{"compound": "Tc₃Sr₂BaO₉", "space_group": "I4/mmm", "method": "DFT-HSE06", "calculated bandgap energy [eV]": 2.88}
{"compound": "V₂In₂Te₅", "space_group": "P6₃mc", "method": "r²SCAN+rVV10", "calculated bandgap energy [eV]": 0.31}
{"compound": "LiAlO₂ (lithium aluminum oxide)", "space_group": "I4̄2d", "method": "DFT-HSE06", "calculated bandgap energy [eV]": 7.01}
{"compound": "Mn₂SiC", "space_group": "P6₃/mmc", "method": "DFT-r2SCAN", "calculated bandgap energy [eV]": 0.00}
{"compound": "CoTiSc₂C₃", "space_group": "P4/mmm", "method": "DFT-PBEsol", "calculated bandgap energy [eV]": 0.00}
{"compound": "MgC2", "space_group": "P6/mmm", "method": "DFT-r2SCAN", "calculated bandgap energy [eV]": 0.00}
{"compound": "As₉F", "space_group": "P3", "method": "DFT-HSE06", "calculated bandgap energy [eV]": 2.23}
{"compound": "Mn₂Bi₂O₃Se₂", "space_group": "I4/mmm", "method": "DFT-HSE06", "calculated bandgap energy [eV]": 0.69}